Formula	Space group	Case	Method	Calculated E_gap [eV]
tetragonal SrCu2P	I-4m2	-	r2SCAN	0.0
monoclinic CaZrGeO5	C2/c	biaxially strained by -0.8% in the (001) plane	r²SCAN+SOC	4.6
tetragonal ScRu2P2	I4/mmm	-	LDA	0.0
Ga6N2P2BiSb	P1	-	HSE06	0.0
monoclinic Cs2WO2S2	C2/c	biaxially strained by -1.5% in the (001) plane	HSE06	3.6
In2Ga4As3Sb3	P3m1	-	PBEsol	0.0
cubic TiPdZnAl	F-43m	-	PBEsol+DMFT	0.0
InGa5Sb6	Pmm2	-	LAK	0.5